Computed values

Within DFT (PBEsol), GePdNi2Si2 (P4mm) is found to have an in-plane ρλ product of 9.376 10⁻¹⁶ Ω m², a ρ_0λ along c of 12.95 10⁻¹⁶ Ω m², a ν (Hill average) of 0.398, a longitudinal sound velocity v_l (polycrystalline) of 5.253 km s⁻¹, a polycrystalline transverse sound velocity of 2.164 km s⁻¹ and a θ_D^el of 308.2 K.